First-principles data

- FrK3Br4 (Cmmm): PET-MAD-S 1.6 (machine-learned potential) E_f -2.04 eV per atom
- Ti5Ga (#65), +1% uniaxial strain along [001]: r²SCAN density of states within about 0.2 eV of the Fermi energy 1.203 states/eV per atom
- Nowotny–Juza LiCdP: LDA E_f -0.49 eV per atom
- SrYPt2Ga2 (#164): r²SCAN cell volume per atom 22.0 Å3/atom
- Na2Mg2Si2O7 (#162): r²SCAN cell volume per atom 10.6 Å3/atom
- Li2MoBr6 (#148): HSE maximum atom-resolved spin moment 1.662 Bohr magnetons
- ordered Zr0.5Hf0.5Ru (#225), on the lattice of ZrNbRu2: r²SCAN λ 0.135, mean free path of electrons at 300 K 39.47 nm
- Ba2Nb2O7 (#12): BEEF-vdW lowest zone-centre optic mode frequency (negative when imaginary) 54.35 cm⁻¹
- Zr2BiSb (#160), -2.25% uniaxial strain along [0001], other dimensions held: PET-MAD-S 1.6 (machine-learned potential) (remark: without LO-TO splitting) highest Γ-point phonon frequency 217 cm⁻¹
- Al4NAs2Sb (#121), at 0.5 GPa: SevenNet-0 (machine-learned potential) cell volume per atom 20.4 Å3/atom
- ordered Ga0.2Al0.8P (#119): GFN1-xTB (tight binding) (remark: without LO-TO splitting) highest Γ-point phonon frequency 420 cm⁻¹
- MoCo5 (#189): HSE density of states within about 0.2 eV of the Fermi energy 0.320 states/eV per atom, spin polarisation of the electronic states near the Fermi level -6.84 %, maximum atom-resolved spin moment 2.053 Bohr magnetons
- ZrIrCoAl (#216), +1.2% biaxial strain in the (001) plane: MACE-MPA-0 (machine-learned potential) ΔE vs. the undeformed cell 2.257 meV/atom, mean biaxial stress (tension positive) 2.074 GPa
- InGa2Se2 (#160): SG4 cell volume per atom 21.8 Å3/atom
- ordered Ga1.5Al0.5Se0.5Te2.5 (#8): PET-OMat-S (machine-learned potential) G_Hill 14.94 GPa, polycrystalline Young's modulus (Hill) 36.00 GPa, Poisson's ratio (Voigt–Reuss–Hill average) 0.205, longitudinal wave velocity of the polycrystalline aggregate 2.867 km/s, v_t (polycrystal) 1.746 km/s, Debye characteristic temperature from elastic data 180.3 K
- RbMgScCl6 (P312): PET-OMAD-S (machine-learned potential) G_Hill 8.11 GPa, polycrystalline Young's modulus (Hill) 21.19 GPa, elastic constant C11 36.52 GPa, elastic constant C12 15.70 GPa, elastic constant C13 10.32 GPa, elastic constant C33 23.84 GPa
- SrCaAuAs (#216): BEEF-vdW harmonic mean of the directional hole effective masses 0.162 m_e, G_Hill 23.14 GPa, polycrystalline Young's modulus (Hill) 58.66 GPa, elastic constant C11 100.0 GPa, elastic constant C12 13.02 GPa
- Ta3Sb2 (#166): GGA-PBEsol bulk modulus K 142 GPa
- GaB2As3 (#119): r²SCAN lowest zone-centre optic mode frequency (negative when imaginary) 103.5 cm⁻¹, lattice thermal conductivity at 300 K, averaged over x, y and z 64.26 W/m-K, κ_L (⊥ c, 300 K) 76.76 W/m-K, κ_l,avg (300 K, no isotope scattering) 67.49 W/m-K
- ordered K0.5Li2.5Bi (#156): r²SCAN calculated minimum direct band gap 0.339 eV
- mercury(II) hexafluorosilicate (HgSiF6) (#148), on the lattice of HgGeF6: r²SCAN lowest zone-centre optic mode frequency (negative when imaginary) 96.66 cm⁻¹, one-third of the trace of the high-frequency dielectric tensor 2.298, zero-frequency electronic refractive index (directional average) 1.516, birefringence Δn (n_e − n_o) 0.026
- FrKBr2 (R-3m): PET-MAD-S 1.6 (machine-learned potential) elastic constant C44 9.32 GPa, Poisson's ratio (Voigt–Reuss–Hill average) 0.234, longitudinal wave velocity of the polycrystalline aggregate 2.360 km/s, v_t (polycrystal) 1.391 km/s, Debye characteristic temperature from elastic data 130.2 K
- La3P2Te (#71): WC lowest zone-centre optic mode frequency (negative when imaginary) 68.32 cm⁻¹
- BaNiZnAs2 (#119): r²SCAN cell volume per atom 21.2 Å3/atom
- SnPbS2 (#166): LDA lowest zone-centre optic mode frequency (negative when imaginary) 29.35 cm⁻¹
- Mg3Sn3S2Se4 (#164): r²SCAN E_f -0.93 eV per atom
- ordered ZrS1.5Te0.5 (#6): HSE06+D3(BJ) calculated minimum direct band gap 0.495 eV
- barium dititanate (BaTi2O5) (#59): GGA-PBEsol static relative permittivity 12.1; vs observed: BaTi2O5 (C2): static permittivity 182 (ceramic, 253 K, at 1 MHz)
- YAgZn (#187): HSE density of states within about 0.4 eV of the Fermi energy 0.580 states/eV per atom
- TiHf2Nb3C3 (R3): GGA-PBEsol E_f -0.60 eV per atom
- Mn2OsSi (#216): PET-OMat-S (machine-learned potential) (remark: not the ground state) bulk modulus K 250 GPa
- YRh2NiB (#123), +2% uniaxial strain along [100]: r²SCAN lowest zone-centre optic mode frequency (negative when imaginary) 64.75 cm⁻¹